r2SCAN meta-GGA gives monoclinic Y-Sc compound Y₅Sc in Cm a nearest neighbours (Y–Y) of 3.49 Å and a nearest neighbours (Y–Sc) of 3.50 Å.
r2SCAN meta-GGA gives cubic Sr-Pt-Tl compound SrPt₄Tl in F4̄3m a nearest neighbours (Pt–Pt) of 2.72 Å, a nearest neighbours (Pt–Tl) of 3.20 Å and a nearest neighbours (Sr–Pt) of 3.21 Å.
r2SCAN meta-GGA predicts that CaPd2Al in P63/mmc has a nearest neighbours (Pd–Al) of 2.57 Å and a nearest neighbours (Ca–Pd) of 3.04 Å.
r2SCAN meta-GGA gives monoclinic La-Ni-Sn compound La₃NiSn₃ in C2/m a nearest neighbours (Ni–Sn) of 2.63 Å, a nearest neighbours (Sn–Sn) of 2.99 Å and a nearest neighbours (La–Sn) of 3.26 Å.
r2SCAN meta-GGA predicts that tetragonal lanthanum yttrium palladium silicide LaYPd₄Si₄ in P4/mmm has a nearest neighbours (Si–Si) of 2.33 Å, a nearest neighbours (Pd–Si) of 2.45 Å, a nearest neighbours (Y–Si) of 3.20 Å and a nearest neighbours (La–Si) of 3.22 Å.
r2SCAN meta-GGA predicts that orthorhombic molybdenum boride Mo₅B₆ in Cmmm has a nearest neighbours (B–B) of 1.80 Å and a nearest neighbours (Mo–B) of 2.29 Å.
r²SCAN+rVV10 gives 1T-MnSe₂ a nearest neighbours (Mn–Se) of 2.49 Å.
r2SCAN meta-GGA gives monoclinic Ga₂(HPO₃)₃·4H₂O in P2₁ a nearest neighbours (H–O) of 0.98 Å, a nearest neighbours (H–P) of 1.39 Å, a nearest neighbours (P–O) of 1.52 Å and a nearest neighbours (Ga–O) of 1.92 Å.
r2SCAN meta-GGA predicts that orthorhombic tantalum iron boride TaFe₂B in Cmcm has a nearest neighbours (Fe–B) of 2.12 Å and a nearest neighbours (Ta–B) of 2.44 Å.
r2SCAN meta-GGA predicts that monoclinic ordered YHf₀.₅Zr₀.₅As₂ in P2/m has a nearest neighbours (Hf–As) of 2.74 Å, a nearest neighbours (Zr–As) of 2.75 Å and a nearest neighbours (Y–As) of 2.86 Å.
r2SCAN meta-GGA gives tetragonal Pd-Pt-Zn compound Pd₂Pt₆Zn in P4₂/mnm a nearest neighbours (Pd–Zn) of 2.70 Å, a nearest neighbours (Pd–Pt) of 2.72 Å and a nearest neighbours (Pt–Pt) of 2.73 Å.
r²SCAN+rVV10 gives orthorhombic francium cerium zinc selenide FrCeZnSe₃ in Cmcm a nearest neighbours (Zn–Se) of 2.43 Å, a nearest neighbours (Ce–Se) of 2.95 Å and a nearest neighbours (Fr–Se) of 3.69 Å.
r2SCAN meta-GGA predicts that tetragonal Ta-V-Mn compound TaVMn₂ in P4/mmm has a nearest neighbours (V–Mn) of 2.52 Å and a nearest neighbours (Ta–Mn) of 2.61 Å.
r2SCAN meta-GGA gives monoclinic barium iridium osmium oxide Ba₂IrOs₃O₁₂ in C2 a nearest neighbours (Os–O) of 1.86 Å, a nearest neighbours (Ir–O) of 1.94 Å and a nearest neighbours (Ba–O) of 2.60 Å.
r²SCAN+rVV10 predicts that CsIn4I5 in C2/m has a nearest neighbours (In–I) of 3.37 Å and a nearest neighbours (Cs–I) of 3.73 Å.
r2SCAN meta-GGA gives orthorhombic Ni-Cu compound NiCu in Pmmn a nearest neighbours (Ni–Cu) of 2.46 Å.
r2SCAN meta-GGA predicts that Sc3C in R-3m has a nearest neighbours (Sc–C) of 2.28 Å and a nearest neighbours (Sc–Sc) of 3.11 Å.
r2SCAN meta-GGA predicts that tetragonal barium ruthenium oxide Ba₂RuO₅ in P4/mmm has a nearest neighbours (Ru–O) of 1.89 Å and a nearest neighbours (Ba–O) of 2.84 Å.
r²SCAN+rVV10 predicts that rhombohedral TbH₂Br in R3̄m has a nearest neighbours (Tb–H) of 2.18 Å and a nearest neighbours (Tb–Br) of 2.91 Å.
r²SCAN+rVV10 predicts that monoclinic thallium lead uranium telluride Tl₂Pb₃UTe₆ in C2/m has a nearest neighbours (U–Te) of 3.07 Å, a nearest neighbours (Pb–Te) of 3.13 Å and a nearest neighbours (Tl–Te) of 3.32 Å.
r2SCAN meta-GGA gives hexagonal Zr-Cu-Ga compound Zr₆CuGa₂ in P6̄2m a nearest neighbours (Zr–Cu) of 2.67 Å and a nearest neighbours (Zr–Ga) of 2.92 Å.
r2SCAN meta-GGA gives 9R Li a nearest neighbours (Li–Li) of 3.09 Å.
r2SCAN meta-GGA predicts that orthorhombic yttrium chromium antimonide YCrSb₃ in Pbcm has a nearest neighbours (Cr–Sb) of 2.73 Å, a nearest neighbours (Sb–Sb) of 3.04 Å and a nearest neighbours (Y–Sb) of 3.22 Å.
r2SCAN meta-GGA gives monoclinic PtSc₆As₂Se₃ in C2/m a nearest neighbours (Sc–Pt) of 2.66 Å, a nearest neighbours (Sc–As) of 2.68 Å and a nearest neighbours (Sc–Se) of 2.76 Å.
r²SCAN+rVV10 gives triclinic C₃₀H₂₄CoN₄O₈ in P1̄ a nearest neighbours (Co–O) of 2.09 Å.
r2SCAN meta-GGA gives orthorhombic nickel iridium selenide Ni₂IrSe₄ in Imma a nearest neighbours (Ni–Se) of 2.31 Å and a nearest neighbours (Ir–Se) of 2.47 Å.
r2SCAN meta-GGA predicts that monoclinic copper scandium tin selenide CuScSnSe₃ in C2/m has a nearest neighbours (Cu–Se) of 2.40 Å, a nearest neighbours (Sc–Se) of 2.69 Å and a nearest neighbours (Sn–Se) of 2.94 Å.
r²SCAN+rVV10 gives Rh3Bi12Cl2 in Fddd a nearest neighbours (Rh–Bi) of 2.81 Å and a nearest neighbours (Bi–Cl) of 3.31 Å.
r²SCAN+U gives RbCoVF6 in C2/c a nearest neighbours (V–F) of 1.91 Å, a nearest neighbours (Co–F) of 1.99 Å and a nearest neighbours (Rb–F) of 2.93 Å.
r²SCAN+U gives tetragonal iron gallium oxide FeGa₂O₄ in I4₁/amd a nearest neighbours (Ga–O) of 1.99 Å and a nearest neighbours (Fe–O) of 2.01 Å.
r2SCAN meta-GGA predicts that monoclinic rubidium potassium neptunium oxide Rb₃K₂NpO₆ in C2/m has a nearest neighbours (Np–O) of 2.03 Å, a nearest neighbours (K–O) of 2.74 Å and a nearest neighbours (Rb–O) of 2.77 Å.
r2SCAN meta-GGA gives rhombohedral strontium cobalt silicide SrCo₃Si₇ in R3̄c a nearest neighbours (Co–Si) of 2.32 Å and a nearest neighbours (Sr–Co) of 2.99 Å.